beta-silicon carbide, Co on the Si site, lowest-energy structure taken separately for each charge by DD-r2SCAN (remark: not checked against measurements) => V_rel (q = 0) 1.4 Å³, biaxial strain coefficient of the defect formation energy ((001) plane, tensile positive), lowest value over all orientations, charge state 0 -39 meV/%, maximum dE_f/dε over defect orientations for biaxial tensile strain in the (001) plane, charge state 0 -5 meV/%, minimum ∂E_form/∂ε over orientations, uniaxial tension along [110] with lateral relaxation, charge state 0 -21 meV/%, maximum ∂E_form/∂ε over orientations, uniaxial tension along [110] with lateral relaxation, charge state 0 -3 meV/%
diamond cubic Si (space group Fd-3m), Ga on Si's site next to interstitial F, in its lowest form at each charge by DD-r2SCAN => V_rel (q = 0) 16.4 Å³, biaxial strain coefficient of the defect formation energy ((001) plane, tensile positive), lowest value over all orientations, charge state 0 -133 meV/%, maximum dE_f/dε over defect orientations for biaxial tensile strain in the (001) plane, charge state 0 -125 meV/%, minimum ∂E_form/∂ε over orientations, uniaxial tension along [110] with lateral relaxation, charge state 0 -105 meV/%, maximum ∂E_form/∂ε over orientations, uniaxial tension along [110] with lateral relaxation, charge state 0 -19 meV/%
monoclinic hafnium oxide (space group No. 14), N–Al complex (N_O–Al_Hf), lowest-energy structure taken separately for each charge by DD-r2SCAN (remark: the pair may not be bound; not checked against measurements) => defect relaxation volume in charge state -2 at EF = E_VBM 1.4 Å³, ΔV_rel (q = -2, EF = EC) -1.1 Å³, gradient of formation energy against tensile biaxial strain, (001) plane, charge -2, p-type limit (EF at VBM) 74 meV/%, rate of change of formation energy with axial tensile strain, stress applied along [100] only, charge -2, electron chemical potential at the valence band maximum -97 meV/%